{"compound": "Na2InScSeS3", "space_group": "Pm", "method": "DFT-r2SCAN", "remark": "without LO-TO splitting", "highest-frequency Γ mode without LO–TO splitting [1/cm]": 310}
{"compound": "ordered BaSn0.5Ge0.5", "space_group": "Amm2", "system": "+2.25% biaxial strain in the (001) plane, other dimensions held", "method": "DFT-PBEsol", "remark": "without LO-TO splitting", "highest-frequency Γ mode without LO–TO splitting [1/cm]": 155}